At the r2SCAN+rVV10 level, one Cl2 molecule on free-standing monolayer h-BN with a ten-atom hole (two fused rings) whose 8 rim atoms each carry one H (the relaxed defect's two sides differ, and one is called the upper, at the transition state for passing through) (remark: the molecule can also react with the sheet) shows a height of its centre of mass above the sheet's mid-plane of -1.11 Å, an in-plane separation between the molecular center of mass (COM) and the center of the defect of 0.79 angstrom, an acute angle between the molecule's axis and the sheet's normal of 34 degrees, a QTAIM charge of the molecule of 0.00 e, a closest Cl(molecule)···H(sheet) contact of 2.53 angstrom and a closest Cl(molecule)···N(sheet) contact of 3.24 angstrom. According to harmonic transition-state theory on rev-vdW-DF2, *HCO → *CO + *H over Pt(111) (remark: this method missed its lab check on barriers) has a decadic logarithm of the forward rate coefficient in s⁻¹ at 200 °C of 10.5, a decadic logarithm of the forward rate coefficient in s⁻¹ at 300 °C of 10.8, a decadic logarithm of the forward rate coefficient in s⁻¹ at 400 °C of 11.0 and a log10 of the reverse rate coefficient in s⁻¹ per surface site at 300 °C, for unit coverages of the reacting species of 1.5. At the CCSD(T) with measured sublimation enthalpies and rev-vdW-DF2's formation energy of the solid level, the reaction 6 Al(CH3CH(CH2)CH3)3(g) + Ti(N(CH3)2)2Cl2(g) → TiAl2(s) + 2 Al(CH3CH(CH2)CH3)2(N(CH3)2)(g) + 2 Al(CH3CH(CH2)CH3)2Cl(g) + 5 CH3CH(CH3)CH3(g) + 5 CH3C(CH2)CH3(g) shows a ΔH_rxn(298 K) of -0.98 eV. According to LDA on r2SCAN+rVV10 geometries, a shorted capacitor of monoclinic (P21/c) HfO2 (001) between Si-ended CoSi2(001) electrodes (8 cation planes thick, clamped to the polar phase's lattice, twofold axis a along the polar phase's long axis, fluorite-type CoSi2 strained to fit the film, abrupt single-domain model) (remark: not checked against measurements; the electrode is strained by up to 5.6%) has an E(capacitor) − E(same capacitor, polar film) of -22 meV per formula unit and a part of the energy relative to the polar capacitor that comes from the two interfaces and the field of 0.23 J/m². At the ωB97M(2)//PBE0-D3(BJ) level, the gas-phase reaction CrO2Cl2 + HF → CrO2FCl + HCl (remark: not checked against measurements) shows a ΔH_rxn at 298 K of 16.1 kJ mol⁻¹. According to HSE, Y-doped wurtzite Al0.83Sc0.17N with Y on 4.17% of cation sites (fully relaxed Al38Sc8Y2N48 supercell, one special quasi-random structure) (remark: the same calculation in r2SCAN+rVV10 missed its lab check) has an ε_∞ perpendicular to c of 4.56 and an ε_zz^∞ (z ∥ c) of 4.72. According to DD-RSH-CAM, a Ru-for-Ti substitution in tetragonal perovskite BaTiO3 (remark: the perfect host is probably unstable at 0 K; this charge state isn't settled) has a distance between Ru and its nearest neighbor O in the 0 charge state of 1.92 angstrom, a Δr(Ru) from the lattice site, q = 0 of 0.13 angstrom, a distance between Ru and its nearest neighbor O in the -1 charge state of 2.04 angstrom, a Δr(Ru) from the lattice site, q = -1 of 0.13 angstrom, a distance between Ru and its nearest neighbor O in the -2 charge state of 2.13 angstrom and a Δr(Ru) from the lattice site, q = -2 of 0.14 angstrom. At the HISS level, As on Si's site in alpha-quartz SiO2 (space group P3221) (net spin 1 μB at charge 0 and 0 μB at charge -1) (remark: one charge is never the lowest (negative U); this method missed its lab check) shows a charge-state transition level (0/-1) referenced to the VBM of 5.07 eV and a charge-state transition level (0/-1) under the CBM of 3.90 eV.